Computed values

La-Ni-Ir compound La₂Ni₂Ir [Immm], (011) facet, no spin; r2SCAN+rVV10; work function φ: 2.7 eV
Zr-Co-Ni compound Zr₅Co₄Ni [Cmcm], (010) facet; r2SCAN; work function φ: 3.7 eV
cobalt zinc antimonide CoZnSb₂ [P3̄m1], (0001) facet, no spin; r2SCAN; work function φ: 4.1 eV
Zr2Ga3 [Fdd2], (120) surface; r2SCAN; work function φ: 4.3 eV
Sc4Se3S [P-3m1], (10-12) surface; r2SCAN; work function φ: 3.1 eV
Ca-Ag-Hg compound Ca₆Ag₂Hg [Immm], (110) facet; r2SCAN; work function φ: 3.0 eV
praseodymium beryllium nitride PrBeN [Cmcm], (111) facet; r2SCAN; work function φ: 2.6 eV
scandium hafnium nitride Sc₄HfN₄ [R3̄m], (101̄7) facet; r2SCAN; work function φ: 2.6 eV
Ta5Ga3 [I4/mcm], (001) surface; r2SCAN; work function φ: 4.1 eV
Sc₃Sb₂Se [C2/m], (101̄) facet; r2SCAN; work function φ: 3.7 eV
SrInBi2 [P4/mmm], (212) surface; r2SCAN+rVV10; work function φ: 3.6 eV
Ho-Tl compound Ho₅Tl₃ [I4/mcm], (102) facet; r2SCAN; work function φ: 3.5 eV
hafnium tantalum silicide HfTaSi [Fmmm], (111) facet; r2SCAN; work function φ: 3.5 eV
zirconium germanide Zr₅Ge₃ [P6₃/mcm], (101̄2) facet; PBEsol; work function φ: 3.9 eV
Ca-Ti-Ir compound CaTi₂Ir₂ [I4/mmm], (103) facet; r2SCAN+rVV10; work function φ: 3.5 eV
Li-Cu compound LiCu₂ [Fd3̄m], (331) facet; r2SCAN; work function φ: 3.7 eV
calcium lanthanum nitride CaLa₄N₄ [I4/m], (100) facet; r2SCAN; work function φ: 2.6 eV
Th-Ir compound ThIr₃ [R3̄m], (0001) facet; r2SCAN; work function φ: 3.1 eV
Ta-Nb-Rh compound Ta₂NbRh₃ [Pmma], (001) facet; r2SCAN; work function φ: 4.3 eV
Co-Ga compound CoGa₂ [P4/mmm], (100) facet; r2SCAN; work function φ: 4.4 eV
NiRu5Al6 [Immm], (123) surface, no spin; r2SCAN; work function φ: 4.8 eV
Fe-Ir compound Fe₃Ir₈ [C2/m], (112) facet; r2SCAN; work function φ: 5.0 eV
Au-Cd compound AuCd₃ [P6₃cm], (101̄0) facet; r2SCAN+rVV10; work function φ: 4.4 eV
zirconium silicide Zr₂Si [I4/mcm], (211) facet; r2SCAN; work function φ: 4.0 eV